Q: What does OFR2 give for TiRhPdGa [F-43m, No. 216]?
A: The calculated VBM–CBM gap is 0.00 eV.

Task: estimate the optB86b-vdW result for perfluoronaphthalene (C10F8) (at p = 0.5 GPa).
Answer: calculated VBM–CBM gap 2.97 eV

Task: estimate the hybrid DFT (HSE06) result for Au3AsSeS2 [Cm, No. 8].
Answer: calculated VBM–CBM gap 1.08 eV

Q: What does ωB97X give for NaInSnTe4 [I-4, No. 82]?
A: The calculated VBM–CBM gap is 5.98 eV.

Task: estimate the hybrid DFT (HSE06) result for Rb2MnBr4 [Fmmm, No. 69] (+2% uniaxial strain parallel to [001]).
Answer: calculated VBM–CBM gap 4.50 eV

Q: What does WC give for SiO2 [P6322] (-2.4% uniaxial strain along [0001])?
A: The calculated VBM–CBM gap is 5.70 eV.
In the lab, unstrained SiO2 (amorphous) shows a band gap of 8.9 eV (approximate).

Q: What does DFT (PBEsol) give for ScPd2Cd [Fm-3m, No. 225]?
A: The calculated VBM–CBM gap is 0.00 eV.

Q: What does DFT (r2SCAN) give for HfZr2PdNi3Sb4 [Pm, No. 6] (+1.6% biaxial strain in (001), no Poisson relaxation)?
A: The calculated VBM–CBM gap is 0.00 eV.

Q: What does DFT (r2SCAN) give for ReNiSn [P-42m, No. 111]?
A: The calculated VBM–CBM gap is 0.00 eV.

Q: What does hybrid DFT (HSE06) give for ScAlO3 perovskite [Pnma]?
A: The calculated VBM–CBM gap is 6.54 eV.

Task: estimate the r2SCAN+SOC result for La2Zn5Sn3 [P-4m2, No. 115] (cell parameters taken from La2Zn5Ga3).
Answer: calculated VBM–CBM gap 0.00 eV

Task: estimate the DFT (r2SCAN) result for HfAu5 [Cmmm, No. 65].
Answer: calculated VBM–CBM gap 0.00 eV